DFT results

Li2 Pu1 Se4 Tl2 (C2/m, #12); r2SCAN+rVV10; mean Bader charge on lithium atoms 0.87 e; mean Bader charge on thallium atoms 0.57 e; mean Bader charge on plutonium atoms 1.80 e; mean Bader charge on selenium atoms -1.17 e
O6 W1 Y2 (P2$_1$2$_1$2$_1$, #19), hole carriers; r2SCAN + SOC (remark: The holes are so heavy that they may hop rather than move in bands, which the calculation assumes); thermoelectric power (TEP) at 600 K with doping of 1e+18 per cubic centimetre 770 uV/K; thermoelectric power (TEP) at 600 K with doping of 1e+19 per cubic centimetre 572 uV/K; thermoelectric power (TEP) at 600 K with doping of 1e+20 per cubic centimetre 374 uV/K; thermoelectric power (TEP) at 600 K with doping of 1e+21 per cubic centimetre 184 uV/K
O8 Sr6 Zr1 (Fm$\bar{3}$m, #225), vanadium replacing Zr; r2SCAN with HSE06 band edges; (0/+) thermodynamic transition level above the valence band edge 2.91 eV; (0/+) thermodynamic transition level below the conduction band edge 2.39 eV; (-/0) thermodynamic transition level above the valence band edge 3.77 eV; (-/0) thermodynamic transition level below the conduction band edge 1.53 eV; (2-/-) thermodynamic transition level above the valence band edge 4.81 eV; (2-/-) thermodynamic transition level below the conduction band edge 0.49 eV
Au1 Pd6 Pt1 (C2/m, #12); r2SCAN + SOC; Pt orbital moment for magnetization along [301] 0.256 Bohr magnetons; Au orbital moment for magnetization along [301] 0.025 Bohr magnetons; orbital contribution to the Pt magnetic moment with spins oriented along [0.14 0 1] 0.236 Bohr magnetons; orbital contribution to the Au magnetic moment with spins oriented along [0.14 0 1] 0.032 Bohr magnetons
Al1 Co1 Cu1 O4 (P4$_1$22, #91); r2SCAN meta-GGA; mean Cu spin magnetic moment including the spin polarization it induces 1.74 Bohr magnetons; mean Co spin magnetic moment including the spin polarization it induces 2.92 Bohr magnetons
P1 Pb1 Rb1 S4 (P2$_1$2$_1$2$_1$, #19), absolute temperature 300 K; r2SCAN+rVV10; median phonon group velocity (heat-carrying modes, minimum-κ direction) 1.2 km s⁻¹
Ag2 Cl8 Na1 Os1 (P2/m, #10); r2SCAN+rVV10; principal component of the electric field gradient at the silver site 2.29 ×10²¹ V/m²; EFG asymmetry parameter η at the Ag site 0.12
Au1 Ga1 Y1 (P6$_3$/mmc, #194); r2SCAN meta-GGA; principal component of the electric field gradient at the gold site 33.4 ×10²¹ V/m²; EFG asymmetry parameter η at the Au site 0.00; Au quadrupolar coupling magnitude 441 MHz; highest nuclear quadrupole resonance frequency of gold 221 MHz